Computed values

* HfO2 on SiO2/Si(001), O atom (bonded to 2 Si at 1.63 to 1.64 Å with an angle of 136°; 2.5 Å from the defect's centre; 0.6 Å into the amorphous SiO2 from the Si/SiO2 interface at the channel's upper face) at interstitial H (charge +1; 1.3 Å into the amorphous SiO2 from the Si/SiO2 interface at the channel's upper face) in a stack: HSE (remark: one small model of the interface) ground-state O partial charge from intrinsic atomic orbitals -0.92 e
* nitrided Si(110)/SiO2 stack, O atom (bonded to 2 Si at 1.59 to 1.60 Å with an angle of 147°; 5.8 Å into the amorphous SiO2 from the interface) in a stack: HSE (remark: one small model of the interface) ground-state O partial charge from intrinsic atomic orbitals -0.93 e
* a-HfO2/a-SiO2 stack (model 2), O atom (bonded to 4 Hf at 2.11 to 2.39 Å; 2.6 Å into the amorphous HfO2 from the interface) in a stack: HSE (remark: one small model of the interface) ground-state O partial charge from intrinsic atomic orbitals -0.83 e
* model 3 of a 4H-SiC slab with SiO2-covered polar surfaces, O atom (bonded to 2 Si at 1.65 to 1.67 Å with an angle of 136°; 1.0 Å into the amorphous SiO2 from the interface at the Si face (0001) of 4H-SiC) in a stack: HSE (remark: one small model of the interface) ground-state O partial charge from intrinsic atomic orbitals -0.90 e